DFT-r2SCAN run on rhombohedral Co21PdAl17Te2 [R3m, #160] (remark: the magnetic order is undecided) finished: maximum atomic magnetic moment μ_max = 2.18 μ_B, magnetization = 0.25 T, magnitude of the spin polarization at the Fermi level = 26 %, energy of the lowest non-ferromagnetic order relative to the ferromagnetic state = 0.0 meV per magnetic atom